First-principles data

trigonal lithium niobate, Se(O) | hybrid DFT (HSE06) | d_min(Se–O), q = +4: 1.77 Å | Se dopant offset from the lattice site at q = +4: 1.63 Å | d_min(Se–O), q = +2: 1.83 Å | Se dopant offset from the lattice site at q = +2: 0.72 Å | d_min(Se–Li), q = 0: 2.27 Å | Se dopant offset from the lattice site at q = 0: 0.42 Å